Calculated properties

Q: What does mBEEF give for Ag₃BaLa₂ (P4/mmm)?
A: The E_f is -0.33 eV per atom.